Simulation summary

compound; space group; system; method; remark; result; experiment
TiNiSi4; R-3m; +0.75% uniaxial strain along [11-20]; DFT (r2SCAN); -; "density of states within about 0.2 eV of the Fermi energy 0.326 states/eV per atom; ΔE vs. the undeformed cell 0.450 meV per atom; uniaxial stress (tension positive) 1.276 GPa"; -
Zn; Fm-3m; -; DFT (r2SCAN); -; "density of states within about 0.2 eV of the Fermi energy 0.303 states/eV per atom; ħω_p (directional average) 11.67 eV; (ρλ)_avg over directions 5.951 10⁻¹⁶ Ω m²"; Zn (P63/mmc): plasma energy 10 eV
Nb2MoZn; P4/mmm; -1.5% uniaxial strain along [110]; hybrid DFT (HSE06); -; "density of states within about 0.2 eV of the Fermi energy 0.307 states/eV per atom; ΔE vs. the undeformed cell 2.512 meV per atom; uniaxial stress (tension positive) -3.426 GPa"; -
L12 NbZn3; -; -; WC; -; "density of states within about 0.2 eV of the Fermi energy 0.350 states/eV per atom; average electron speed at the Fermi level 5.425 10⁵ m/s"; -
ZrPtAg; #107; -; hybrid DFT (HSE06); -; "density of states within about 0.2 eV of the Fermi energy 0.295 states/eV per atom; average electron speed at the Fermi level 6.500 10⁵ m/s; G_VRH 62.64 GPa; E_VRH 165.2 GPa; C11 210.8 GPa; C12 156.4 GPa"; -
Sc6AlSn; #123; -; DFT-LDA; -; density of states within about 0.2 eV of the Fermi energy 1.732 states/eV per atom; -
HfTaNbC3; #44; -; hybrid DFT (HSE06); -; density of states within about 0.2 eV of the Fermi energy 0.243 states/eV per atom; -
LaAu2Zn2; #139; +1% uniaxial strain parallel to [001]; r2SCAN+SOC; -; density of states within about 0.2 eV of the Fermi energy 0.564 states/eV per atom; -
CsN2; #139; -; r2SCAN+SOC; -; "density of states within about 0.2 eV of the Fermi energy 0.651 states/eV per atom; average electron speed at the Fermi level 3.796 10⁵ m/s"; -
Zn2PdNi; P4/mmm; -; HISS; doubtful; "density of states within about 0.2 eV of the Fermi energy 0.166 states/eV per atom; average electron speed at the Fermi level 8.762 10⁵ m/s"; -
ordered Hf0.5Zr0.5SeTe; #8; -; HSE06+D3(BJ); -; density of states within about 0.2 eV of the Fermi energy 0.094 states/eV per atom; -
LaPtSi; I41md; -0.5% biaxial strain in the (001) plane; r2SCAN+SOC; -; "density of states within about 0.2 eV of the Fermi energy 0.581 states/eV per atom; ΔE vs. the undeformed cell 0.553 meV per atom; mean in-plane normal stress in the tension-positive convention -0.811 GPa"; -